DFT results

PrMn4Al8 (I4/mmm), (110) surface plane, half a plane of PrMn2 termination above 2 Al
functional: DFT (r2SCAN)
remark: 4f moments left out
site-projected magnetic moment of the outermost Mn atoms: 3.88 μB

NpPt (Cmcm), (110) surface plane, Np termination above Pt
functional: DFT (r2SCAN)
site-projected magnetic moment of the outermost Np atoms: 3.76 μB

ZrCrP (Pnma), (210) surface plane, P termination above Zr
functional: DFT (r2SCAN)
site-projected magnetic moment of the outermost Cr atoms: 2.97 μB

V3Mn2Ru (P4/mmm), (001) surface plane, half a plane of Ru termination above V
functional: DFT (r2SCAN)
site-projected magnetic moment of the outermost Ru atoms: 0.91 μB
site-projected magnetic moment of the outermost V atoms: 1.57 μB
site-projected magnetic moment of the outermost Mn atoms: 2.95 μB

MoO(SO4) (P-1), (01-1) surface, ending in S over O
functional: r2SCAN+U
site-projected magnetic moment of the outermost Mo atoms: 0.49 μB

SnV4S8 (F-43m), (100) surface plane, 2 S termination above 2 S and 2 V
functional: DFT (r2SCAN)
site-projected magnetic moment of the outermost V atoms: 1.38 μB

Cu2RuO5 (C2/m), (11-1) surface, ending in O over half a plane of Cu and O
functional: DFT (r2SCAN)
site-projected magnetic moment of the outermost Cu atoms: 0.19 μB

lambda-MoFe2, (10-11) surface plane, half a plane of Fe termination above 2 Fe
functional: DFT (r2SCAN)
site-projected magnetic moment of the outermost Fe atoms: 3.04 μB

BaMo(BO3)2 (P-1), (100) surface plane, half a plane of O termination above B, O, half a plane of O and BaMo
functional: r2SCAN+U
site-projected magnetic moment of the outermost Mo atoms: 1.11 μB

Cr3Ga (Pm-3n), (100) surface plane, half a plane of Cr termination above Cr2Ga
functional: DFT (r2SCAN)
site-projected magnetic moment of the outermost Cr atoms: 3.52 μB

Y3Co3Al (Cmcm), (100) surface, ending in Y3Co3Al over Y3Co3Al
functional: DFT (r2SCAN)
site-projected magnetic moment of the outermost Co atoms: 1.48 μB

VCoSi (Pnma), (101) surface, ending in VSi over V
functional: DFT (r2SCAN)
site-projected magnetic moment of the outermost V atoms: 1.49 μB

GdAu (Cmcm), (001) surface plane, GdAu termination above GdAu
functional: DFT (r2SCAN)
site-projected magnetic moment of the outermost Gd atoms: 7.22 μB

double perovskite Sr2YbSbO6, (10-1) surface plane, O termination above O and O
functional: DFT (r2SCAN)
site-projected magnetic moment of the outermost Yb atoms: 0.86 μB

BaNi3V2O8(OH)2 (R-3m), (01-12) surface plane, H termination above half a plane of Ni and O
functional: r2SCAN+U
site-projected magnetic moment of the outermost Ni atoms: 1.57 μB

Sr3ZnRhO6 (R-3c), (11-20) surface plane, 2 Sr termination above 2 O
functional: DFT (r2SCAN)
site-projected magnetic moment of the outermost Rh atoms: 0.51 μB

Sc2Ni3Pt3 (Pmmm), (112) surface plane, Sc2Ni3Pt3 termination above Sc2Ni3Pt3
functional: DFT (r2SCAN)
site-projected magnetic moment of the outermost Ni atoms: 0.64 μB

SrMn(SeO4)2 (R-3), (10-14) surface plane, O termination above O and O
functional: r2SCAN+U
site-projected magnetic moment of the outermost Mn atoms: 4.18 μB

FeHC5O4 (C2/m), (20-1) surface, ending in O over O and Fe2H2C10O4
functional: DFT (r2SCAN)
site-projected magnetic moment of the outermost Fe atoms: 3.39 μB

Mn2Ir (Cmcm), (010) surface, ending in Mn over Ir
functional: DFT (r2SCAN)
site-projected magnetic moment of the outermost Mn atoms: 4.14 μB

Na4FeO4 (P-1), (1-12) surface plane, O (out of Na4O4) termination above Na (out of Na2FeO2), NaFeO2 (out of Na2FeO2), Na4O3 (out of Na4O4) and Na2FeO2
functional: r2SCAN+U
site-projected magnetic moment of the outermost Fe atoms: 3.03 μB

Ni2Pt3Zn (P4/mmm), (103) surface, ending in Ni2Pt3Zn over Ni2Pt3Zn
functional: DFT (r2SCAN)
site-projected magnetic moment of the outermost Ni atoms: 1.12 μB
site-projected magnetic moment of the outermost Pt atoms: 0.24 μB

GdOF (R-3m), (0001) surface, ending in F over Gd
functional: DFT (r2SCAN)
site-projected magnetic moment of the outermost Gd atoms: 6.86 μB

La2MgVO6 (R-3), (0001) surface, ending in half a plane of Mg over LaO3
functional: r2SCAN+U
site-projected magnetic moment of the outermost V atoms: 0.73 μB